DFT results

formula  symmetry  system  theory  remark  result
HfGe2Si3N8  C2  -3% biaxial strain in the (001) plane  DFT-r2SCAN  -  cell volume per atom 10.4 Å³/atom
ordered In0.2Ga0.8N  R3m  -  SevenNet-0 (machine-learned potential)  -  C44 63.52 GPa; Hill-averaged Poisson ratio 0.305; empirical-model Hv 11.10 GPa; longitudinal acoustic velocity (polycrystalline average) 6.540 km s⁻¹; polycrystalline transverse sound velocity 3.462 km s⁻¹; Θ_D (elastic) 495.7 K
Sc2InN3  P-3m1  -  SCAN  -  cell volume per atom 11.7 Å³/atom
Cr2GeO4F2  Pnma  -  DFT-PBEsol  not the ground state  heat of formation -2.09 eV atom⁻¹